Computed values

compound  space group  system  functional  remark  result
(100) surface of silicon, initially bare with p(2×2) buckled dimers, after addition of 8.5 fluorine atoms per square nanometer  -  one impact of a neutral 25 eV Ar atom, normal incidence, aim point 0.1 Å from the highest-lying Si, line–atom distances 0.78 Å (F, 1.4 Å above top) and 0.10 Å (Si, at top), 0 K slab, depth = distance below the highest host atom, negative when above  r2SCAN molecular dynamics  one trajectory, not a mean  kinetic energy of the projectile (at 93.5 fs) 0.42 eV; kinetic energy of the projectile (at 178.2 fs) 0.32 eV; kinetic energy of the projectile (at 262.2 fs) 0.15 eV; kinetic energy of the projectile (at 387.8 fs) 0.20 eV; kinetic energy of the projectile (at 471.2 fs) 0.30 eV
orthorhombic MoN  Pnma  diffusion of interstitial In, lattice constants b < c < a  PBEsol on r2SCAN geometries  not checked against measurements; the perfect host can distort, which makes this less sure  migration barrier (along [010]) 2.84 eV; upper bound on the migration barrier (in all three dimensions) 3.00 eV; solution energy at the highest saddle (against bulk In) 14.10 eV; energy of the true interstitial above the lowest form, where it takes a host atom's site 2.59 eV; migration barrier as a true interstitial, never resting on a host atom's site 1.01 eV
amorphous ternary oxide containing indium and gallium in a mole ratio of 1 to 2  -  O atom (bonded to 1 In and 2 Ga; 3.20 Å from the defect) at an O vacancy (charge 0; the missing O was bonded to 3 Ga; nearest metals Ga at 1.5 Å, Ga at 1.6 Å, Ga at 2.6 Å, In at 3.1 Å and Ga at 3.4 Å)  HSE06 on r2SCAN geometries  such values missed their lab check; a learned potential made the glass  quadrupole coupling C_Q of ¹⁷O 4.76 MHz
*Al(CH3)3 → *Al(CH3)2 + *CH3 on Rh(211) (CH3 precoverage 7.5 nm⁻²)  -  A = 1.07 nm²  optB88-vdW//rev-vdW-DF2  the same calculation in rev-vdW-DF2 missed its lab check on clean surfaces' barriers; the layer rearranges into a higher form than its reference, and a lower one may exist  energy of the transition state relative to the gas-phase reactant 0.63 eV